Computed values

At the DFT-LDA level, a neutral vacant Ti site (site 3 of 5) in Ti12InSn3 (No. 47) (32-atom cell, from the pure elements) (remark: doubtful: it includes the strain energy of another functional's geometry) shows a formation energy E_f of 2.2 eV.
At the DFT (PBEsol) level, a manganese(0001) slab (No. 194) (15.9 Å film) shows a surface energy γ of 3.0 J/m^2.
At the DFT (PBEsol) level, a neutral Si vacancy (site 4 of 5) in SiGe (Pmm2) (64-atom cell, Ge-rich) (remark: doubtful: a label or description may not fit the structure that was computed) shows a formation energy E_f of 2.9 eV.
According to r2SCAN0, a K substitutional on Rb in Cs3RbCu2As2 (No. 6) (1 in 4) has a theoretical largest gap near EF of 2.409 eV and a theoretical energy gap between occupied and unoccupied states of 2.409 eV.
According to r2SCAN meta-GGA, a neutral vacant Zr site (8-fold site) in Zr5Pb3Te (No. 193) (36-atom cell) has a DOS near EF (about ±0.4 eV) of 0.557 states/eV per atom.
According to SCAN+rVV10, an As substitutional on O (4-fold site) in fergusonite lutetium niobate (No. 15) (1 in 16) has a total spin moment per cell of 1 μB and a maximum site-projected spin moment of 0.321 μB.
According to DFT (PBEsol), Zr7SnNb2C4N6 (No. 8) (far pair) (remark: doubtful: the reference from which the result counts may be unsound) has a pair interaction energy E_int (negative values indicate attraction) of -0.064 eV.
At the HSE06 hybrid DFT level, the (110) surface of Fe2CoPtNi2 (P4mm) (7.3 Å film) shows a theoretical Eg of 0.0 eV.
At the HSE06 hybrid DFT level, the (100) surface of Ta8Sn (I4/mmm) (14.7 Å film) shows a DOS near EF (about ±0.2 eV) of 0.730 states/eV per atom.
At the vdW-DF2 level, a neutral Pu-on-Rh antisite in PuRh3 (Pm-3m) (32-atom cell, Pu-rich) (remark: doubtful: it includes the strain energy of another functional's geometry) shows a formation energy E_f of -11.9 eV.
At the HSE06 hybrid DFT level, W2IrPt (No. 123) (remark: doubtful: it includes the strain energy of another functional's geometry) shows an E_form of -0.3 eV/atom.
At the DFT (PBEsol) level, Ir substituting for Pt in SrMg2Pt (R3m) (1 in 8) shows a DOS near EF (about ±0.4 eV) of 0.559 states/eV per atom.
According to HSE06 hybrid DFT, a ScHf2Si2(100) slab (No. 127) (10.5 Å film) has a theoretical Eg of 0.0 eV.
According to PET-MAD-S 1.6 (machine-learned potential), an Ag8In2Sn(001) slab (No. 12) (12.7 Å film) has a surface energy γ of 0.9 J/m^2.
According to HSE06 hybrid DFT, molybdenum diphosphide (No. 36) has a DOS near EF (about ±0.4 eV) of 0.120 states/eV per atom.
At the r2SCAN meta-GGA level, a neutral vacant In site in InSb2O4Br (No. 123) (32-atom cell, from the pure elements) shows a formation energy E_f of 6.3 eV.
At the HSE06 hybrid DFT level, Hf5Si3 (No. 162) shows a DOS near EF (about ±0.4 eV) of 0.354 states/eV per atom.
At the r2SCAN meta-GGA level, Rb2CuAgZn2S4 (No. 12) shows an E_form of -0.9 eV/atom.
At the r2SCAN meta-GGA level, a neutral Se vacancy in MnBi2Se4 (I41/amd) (28-atom cell) shows a total spin moment per cell of 0.000 μB and a maximum site-projected spin moment of 4.331 μB.
At the r2SCAN meta-GGA level, a Ni2AgCu5(110) slab (No. 25) (6.2 Å film) shows an avg. NN distance rNN of 2.486 angstrom, a geometric slab thickness excluding atomic radii of 4.577 angstrom and a shortest interatomic distance of 2.434 angstrom.
According to DFT-LDA, an isolated sheet of Ge2SbSe3 (No. 11) (2 layers) has a DOS near EF (about ±0.2 eV) of 0.214 states/eV per atom.
According to DFT (PBEsol), a neutral vacant N site (site 8 of 8) in In2GaAl5N8 (No. 8) (32-atom cell, from the pure elements) has a formation energy E_f of 4.4 eV.
At the DFT (PBEsol) level, a neutral vacant As site in BaHfAs2 (No. 166) (28-atom cell, from the pure elements) shows a formation energy E_f of 2.7 eV.
At the rMS-RPBEl level, a neutral vacant S site (site 7 of 8) in SnNb2MoS8 (No. 156) (36-atom cell) (remark: doubtful: the cells may be in different spin or electronic states, so their differences needn't come from the stated change) shows a DOS near EF (about ±0.4 eV) of 0.489 states/eV per atom, a spin polarization near the Fermi level of 5.59 %, a total spin moment per cell of 1.929 μB and a maximum site-projected spin moment of 0.517 μB.
According to DFT (PBEsol), Ni2Fe2Co2Pd (No. 6) has an E_form of 0.1 eV/atom.
According to HSE06 hybrid DFT, a NiCu2Si(100) slab (No. 119) (9.0 Å film) has a workfunction of 4.5 eV.
At the DFT (PBEsol) level, CsKTl2Se4 (No. 97) (remark: doubtful) shows a static dielectric constant ε0 of 13.
At the HISS level, an Y substitutional on Sc (11-fold site) in Sc6WSb2 (No. 157) (1 in 18) shows a theoretical energy gap between occupied and unoccupied states of 0.080 eV.
According to r2SCAN meta-GGA, a TiPdZnAl(110) slab (No. 216) (10.9 Å film) has a surface energy γ of 1.4 J/m^2.
At the DFT-LDA level, a neutral Ru-on-Cu antisite defect in RuCuAl3 (No. 107) (25-atom cell) shows a DOS near EF (about ±0.4 eV) of 0.235 states/eV per atom.
At the r2SCAN+D3(BJ)-ATM level, a neutral vacant Ga site (site 3 of 4) in InGa4Al2As7 (No. 160) (42-atom cell) (remark: doubtful) shows a theoretical largest gap near EF of 0.383 eV.
At the DFT-LDA level, Sc4TeSe3Cl4 (No. 42) (remark: doubtful: it includes the strain energy of another functional's geometry) shows a mixing enthalpy with respect to Pmmn ScSeCl and Pmmn ScTeCl of 10.61 meV per atom.